DFT results

cleavage of the Sc(SH)–SH bond in gas-phase Sc(SH)₂ was studied in r2SCAN-D4//ωB97X-D3(BJ) (remark: not checked against measurements; a ground state's spin is unsure), where its D_0 equals 3.84 eV.
the gas-phase dissociation BCl2(NEtMe) → BCl(NEtMe) + Cl was studied in PBE0-D3(BJ)//ωB97X-D3(BJ) (remark: not checked against measurements), where its D_0 equals 5.07 eV.
GeF₂(OH) → GeF(OH) + F (gas phase) was studied in ωB97M-V//ωB97X-D3(BJ) (remark: not checked against measurements), where its D_0 equals 2.86 eV.
Within PBE0-D3(BJ)//ωB97X-D3(BJ), the gas-phase dissociation Al2Me6 → AlMe3 + AlMe3 (remark: not checked against measurements) is found to have a D_0 of 0.95 eV.
Within r2SCAN-D4//ωB97X-D3(BJ), the gas-phase dissociation GaEt2Cl → GaEt2 + Cl (remark: not checked against measurements) is found to have a D_0 of 4.69 eV.
Within r2SCAN-D4//ωB97X-D3(BJ), In(SiCl₃)Cl₂ → In(SiCl₃)Cl + Cl (gas phase) (remark: not checked against measurements) is found to have a D_0 of 3.74 eV.
HfI₂ → HfI + I (gas phase) was studied in CCSD(T)//ωB97X-D3(BJ) (remark: not checked against measurements; includes a large, rough spin-orbit shift), where its D_0 equals 3.69 eV.
Within CCSD(T)//ωB97X-D3(BJ), the gas-phase dissociation AlMe2(PH3) → AlMe2 + PH3 (remark: not checked against measurements) is found to have a D_0 of 0.40 eV.
the gas-phase dissociation FeS2 → FeS + S was studied in PBE0-D3(BJ)//ωB97X-D3(BJ) (remark: not checked against measurements; a ground state's spin is unsure), where its D_0 equals 2.87 eV.
Within ωB97M-V//ωB97X-D3(BJ), SiF(OSiH₃) → Si(OSiH₃) + F (gas phase) (remark: not checked against measurements) is found to have a D_0 of 6.62 eV.
Within ωB97M-V//ωB97X-D3(BJ), the gas-phase dissociation RhO2 → RhO + O (remark: not checked against measurements; unsure, as CCSD(T) disagrees) is found to have a D_0 of 3.73 eV.
Within r2SCAN-D4//ωB97X-D3(BJ), SnCl₂(NH₂) → SnCl(NH₂) + Cl (gas phase) (remark: not checked against measurements) is found to have a D_0 of 2.13 eV.
Within CCSD(T)//ωB97X-D3(BJ), the gas-phase dissociation YCl2(OMe) → YCl(OMe) + Cl (remark: not checked against measurements) is found to have a D_0 of 5.29 eV.
Within PBE0-D3(BJ)//ωB97X-D3(BJ), RhOI₂ → RhOI + I (gas phase) (remark: not checked against measurements) is found to have a D_0 of 2.01 eV.
SiFBrI₂ → SiFI₂ + Br (gas phase) was studied in CCSD(T)//ωB97X-D3(BJ) (remark: not checked against measurements), where its D_0 equals 3.78 eV.
Within PBE0-D3(BJ)//ωB97X-D3(BJ), cleavage of the RhH(CO)–CO bond in gas-phase RhH(CO)₂ (remark: not checked against measurements) is found to have a D_0 of 1.74 eV.